DFT results

amorphous Ga-Zn-O with Ga:Zn = 1:1, Zn atom (bonded to 4 O; 3.75 Å from the defect) at interstitial H (charge +1; as a hydroxyl; nearest metals Ga at 2.3 Å, Ga at 2.3 Å, Zn at 2.4 Å, Ga at 2.7 Å and Zn at 3.0 Å)
functional: LAK on r²SCAN geometries
remark: such values missed their lab check; a learned potential made the glass; includes a lasting rearrangement of the glass
QCC C_Q for Zn-67: 20.3 MHz

[La(C2H4NO2)2(H2O)5]+ in aqueous media, capped square antiprismatic, singlet, ligand bound by 2 amine N and 2 carboxyl O; ligand, in any protonation state: glycinate
functional: ωB97M-V/SMD//B3LYP-D4 with no outer waters
q_IAO(La): 1.61 e
mean intrinsic atomic orbital charge per glycinate ligand: -0.62 e
average IAO charge per water ligand: 0.13 e
q_IAO(most positive H): 0.424 e